First-principles data

rhombohedral Lu$_6$AlGaO$_{12}$ (R-3, #148) by PBEsol -> elastic constant C$_{33}$ 226.3 GPa, elastic constant C$_{44}$ 69.43 GPa, Γ-point frequency of the computational cell's topmost phonon branch 637.9 cm⁻¹, energy relative to the composition-weighted average of Lu$_3$AlO$_6$ and Lu$_3$GaO$_6$ in their R-3 forms -4.368 meV atom⁻¹, Poisson's ratio from the Hill-averaged bulk and shear moduli 0.312, aggregate compressional wave velocity V$_P$ 5.480 km s⁻¹
BiSbSeS2 (R3m) by PBE+D3(BJ) -> elastic constant C$_{33}$ 43.03 GPa, elastic constant C$_{44}$ 25.44 GPa, Γ-point frequency of the computational cell's topmost phonon branch 256.1 cm⁻¹, energy relative to the composition-weighted average of BiSbS$_3$ and BiSbSe$_3$ in their R3m forms -12.54 meV atom⁻¹
trigonal K$_2$Sn$_2$CTe (P3m1, #156) by PBEsol -> elastic constant C$_{33}$ 56.72 GPa, elastic constant C$_{44}$ 12.52 GPa
trigonal Al$_2$CS (P3m1, #156) by PBE -> elastic constant C$_{33}$ 140.5 GPa, elastic constant C$_{44}$ 39.16 GPa, Poisson's ratio from the Hill-averaged bulk and shear moduli 0.226, aggregate compressional wave velocity V$_P$ 7.970 km s⁻¹, aggregate shear-wave velocity V$_S$ 4.740 km s⁻¹, θ$_D$^el 623.0 K
KRb₂Au₃Sb₂ (R-3m) by PBEsol -> elastic constant C$_{33}$ 44.41 GPa, elastic constant C$_{44}$ 7.68 GPa, Γ-point frequency of the computational cell's topmost phonon branch 189.5 cm⁻¹, energy relative to the composition-weighted average of Rb$_3$Au$_3$Sb$_2$ and K$_3$Au$_3$Sb$_2$ in their R-3m forms 16.32 meV atom⁻¹, Poisson's ratio from the Hill-averaged bulk and shear moduli 0.339, aggregate compressional wave velocity V$_P$ 2.091 km s⁻¹
rhombohedral InBP$_2$ (R3m, #160) by PBEsol -> elastic constant C$_{33}$ 243.4 GPa, elastic constant C$_{44}$ 41.66 GPa
tetragonal Ni$_3$Al$_5$ (P4/mmm, #123) by PBEsol -> elastic constant C$_{33}$ 156.7 GPa, elastic constant C$_{44}$ 82.77 GPa, Poisson's ratio from the Hill-averaged bulk and shear moduli 0.331
hexagonal TaNbW$_2$S$_4$Se$_4$ (P-6m2, #187) by PBE+D3(BJ) -> elastic constant C$_{33}$ 70.81 GPa, elastic constant C$_{44}$ 15.27 GPa, Γ-point frequency of the computational cell's topmost phonon branch 400.9 cm⁻¹
hexagonal MoSeTe (P6$_3$mc, #186) by rev-vdW-DF2 -> elastic constant C$_{33}$ 52.03 GPa, elastic constant C$_{44}$ 19.17 GPa
rhombohedral BiSbSTe$_2$ (R3m, #160) by LDA -> elastic constant C$_{33}$ 61.57 GPa, elastic constant C$_{44}$ 40.39 GPa
rhombohedral SnPbZrTiO$_6$ (R3m, #160) by revPBE+U -> elastic constant C$_{33}$ 154.8 GPa, elastic constant C$_{44}$ 10.60 GPa, Γ-point frequency of the computational cell's topmost phonon branch 748.0 cm⁻¹, Poisson's ratio from the Hill-averaged bulk and shear moduli 0.373, aggregate compressional wave velocity V$_P$ 4.554 km s⁻¹, aggregate shear-wave velocity V$_S$ 2.050 km s⁻¹
hexagonal ScNbInC (P6$_3$mc, #186) by PBE -> elastic constant C$_{33}$ 224.0 GPa, elastic constant C$_{44}$ 75.63 GPa, Poisson's ratio from the Hill-averaged bulk and shear moduli 0.209, aggregate compressional wave velocity V$_P$ 6.014 km s⁻¹, aggregate shear-wave velocity V$_S$ 3.647 km s⁻¹, θ$_D$^el 466.9 K
rhombohedral InAlSe$_3$ (R3c, #161) by PBEsol -> elastic constant C$_{33}$ 110.9 GPa, elastic constant C$_{44}$ 23.94 GPa, Poisson's ratio from the Hill-averaged bulk and shear moduli 0.322, aggregate compressional wave velocity V$_P$ 4.441 km s⁻¹, aggregate shear-wave velocity V$_S$ 2.275 km s⁻¹, θ$_D$^el 268.2 K
trigonal Ge$_{11}$Si (P3m1, #156) by PBEsol -> elastic constant C$_{33}$ 152.0 GPa, elastic constant C$_{44}$ 44.66 GPa
rhombohedral LaSc$_2$GaO$_6$ (R3, #146) by PBEsol -> elastic constant C$_{33}$ 223.5 GPa, elastic constant C$_{44}$ 66.57 GPa, Γ-point frequency of the computational cell's topmost phonon branch 664.5 cm⁻¹, Poisson's ratio from the Hill-averaged bulk and shear moduli 0.313, aggregate compressional wave velocity V$_P$ 6.830 km s⁻¹, aggregate shear-wave velocity V$_S$ 3.565 km s⁻¹
Cd3HgSTe3 (P3m1) by LDA -> elastic constant C$_{33}$ 80.23 GPa, elastic constant C$_{44}$ 12.39 GPa, Poisson's ratio from the Hill-averaged bulk and shear moduli 0.364